gallium(III) arsenide (GaAs) [F4̄3m, cubic], Zn_i at the As-terminated core of the 90° Shockley partial, Burgers vector 1/6⟨112⟩, line along ⟨110⟩, glide plane (111), core structure: glide set, with the double-period reconstruction, one defect per 16.0 Å of line by dielectric-dependent r2SCAN hybrid on r2SCAN geometries (remark: the same calculation in r2SCAN missed its lab check in Si; the core shifts or is rebuilt, so it depends on the defects' spacing; includes the potential of a charged line, which depends on the cell) → segregation energy from the bulk (charge state +2) to the dislocation core (charge state -2), Fermi level at mid-gap, sign chosen so that positive means attraction 2.33 eV
molybdenum (Mo) [Im3̄m, cubic], H interstitial at the 1/2⟨111⟩ screw dislocation, Burgers vector b = 1/2⟨111⟩, ξ = ⟨111⟩, linear defect density of 1 per 8.1 Å by r2SCAN on PBEsol geometries (remark: this method missed its lab check in other metals) → defect–dislocation binding energy, positive for attraction 0.44 eV
silicon (Si) [Fd3̄m, cubic], Te substituting for Si at the Lomer dislocation, Burgers vector 1/2⟨110⟩, line along ⟨110⟩, glide plane (001), core structure: 5/7 ring, one defect per 15.4 Å of line by r2SCAN (remark: this method missed its lab check; the crystal between the cell's cores is strongly sheared) → segregation energy from the bulk (charge state +2) to the dislocation core (charge state +1), Fermi level at mid-gap, sign chosen so that positive means attraction 1.06 eV, binding energy to the dislocation in charge state +1 (positive = attractive) 1.10 eV, binding energy to the dislocation in charge state 0 (positive = attractive) 1.41 eV
silicon carbide (SiC) [P6₃mc, hexagonal], substitutional S on the C site at the C-core 90° Shockley partial in the basal plane, 4H polytype, Burgers vector 1/3⟨1-100⟩, line along ⟨11-20⟩, glide plane (0001), core structure: glide set, with the double-period reconstruction, one defect per 12.3 Å of line by r2SCAN (remark: this method missed its lab check in Si; the clean core has a lower form, which was corrected for) → segregation energy from the bulk (charge state +2) to the dislocation core (charge state +1), Fermi level at mid-gap, sign chosen so that positive means attraction 1.61 eV, binding energy to the dislocation in charge state +2 (positive = attractive) 0.95 eV, binding energy to the dislocation in charge state +1 (positive = attractive) 2.41 eV, binding energy to the dislocation in charge state 0 (positive = attractive) 3.27 eV
ruthenium metal (Ru) [P6₃/mmc, hexagonal], substitutional Ag solute on the Ru site at the core of a basal-slip ⟨a⟩ edge dislocation, 1/3⟨11-20⟩(0001) slip system, line direction ξ = ⟨1-100⟩, 1 defect per 9.3 Å of line length by r2SCAN on PBEsol geometries (remark: this method missed its lab check in other metals) → defect–dislocation binding energy, positive for attraction 1.67 eV
GaN [P63mc], O on N's site at the threading edge (a-type) dislocation, Burgers vector 1/3⟨11-20⟩, line along [0001], glide plane (1-100), core structure: 5/7 ring, one defect per 10.4 Å of line by HSE06 on r2SCAN geometries (remark: the same calculation in r2SCAN missed its lab check in Si) → segregation energy to the dislocation with E_F at VBM + 1.6 eV, sign chosen so that positive means attraction 0.95 eV, segregation energy to the dislocation with E_F at VBM + 2.8 eV, sign chosen so that positive means attraction 2.77 eV
W [Im-3m], Os on W's site at the 1/2⟨111⟩ edge dislocation, Burgers vector 1/2⟨111⟩, line along ⟨112⟩, glide plane (110), one defect per 7.7 Å of line by PBEsol (remark: the same calculation in r2SCAN missed its lab check) → defect–dislocation binding energy, positive for attraction 1.11 eV
Rh [Fm-3m], Ru on Rh's site at the 1/2⟨110⟩ 60° dislocation, Burgers vector 1/2⟨110⟩, line along ⟨110⟩, glide plane (111), one defect per 8.0 Å of line by r2SCAN on PBEsol geometries (remark: this method missed its lab check in other metals; only the best place tried, as it's hardly bound or is repelled) → defect–dislocation binding energy, positive for attraction 0.01 eV
iridium (Ir) [Fm3̄m, cubic], Os solute substituting for Ir at the 60° dislocation with Burgers vector 1/2⟨110⟩, 1/2⟨110⟩(111) slip system, dislocation line along ⟨110⟩, one defect every 8.1 Å along the dislocation by r2SCAN on PBEsol geometries (remark: this method missed its lab check in other metals) → defect–dislocation binding energy, positive for attraction 0.04 eV